Y3NiAl in Pnma; r²SCAN; occupation n_4d per Y atom 2.1; mean energy of the filled yttrium 4d states measured from the Fermi level -1.38 eV; occupation n_3d per Ni atom 8.9; mean energy of the filled nickel 3d states measured from the Fermi level -2.08 eV; occupation n_3p per Al atom 2.4; mean energy of the filled aluminum 3p states measured from the Fermi level -2.18 eV
Zr5Sn in Cmmm; r²SCAN; occupation n_4d per Zr atom 3.1; mean energy of the filled zirconium 4d states measured from the Fermi level -1.42 eV; occupation n_5s per Sn atom 1.3; mean energy of the filled tin 5s states measured from the Fermi level -8.08 eV; occupation n_5p per Sn atom 3.1; mean energy of the filled tin 5p states measured from the Fermi level -2.87 eV
Na4Ni3MnO8 in C2/m; r²SCAN+U; occupation n_3d per Ni atom 8.1; centroid of the occupied Ni 3d PDOS (E_VBM = 0) -3.34 eV; occupation n_3d per Mn atom 4.8; centroid of the occupied Mn 3d PDOS (E_VBM = 0) -4.44 eV; occupation n_2p per O atom 5.1; centroid of the occupied O 2p PDOS (E_VBM = 0) -3.22 eV
LaZnAsO in R-3m; r²SCAN; occupation n_5d per La atom 1.4; centroid of the occupied La 5d PDOS (E_VBM = 0) -4.07 eV; occupation n_4f per La atom 0.2; centroid of the occupied La 4f PDOS (E_VBM = 0) -3.03 eV; occupation n_3d per Zn atom 10; centroid of the occupied Zn 3d PDOS (E_VBM = 0) -7.25 eV